- ErO6ScW (space group P312): PET-OMat, quasi-harmonic to first order (on a structure that the potential relaxed and DFT didn't) mean linear thermal expansion at 300 K by a learned potential 5.9 10⁻⁶/K, mean linear thermal expansion from 300 to 1000 K by a learned potential 7.1 10⁻⁶/K, mean Grüneisen parameter at 300 K by a learned potential 1.01, thermal expansion along a at 300 K by a learned potential 4.3 10⁻⁶/K, thermal expansion along b at 300 K by a learned potential 4.3 10⁻⁶/K, thermal expansion along c at 300 K by a learned potential 9.2 10⁻⁶/K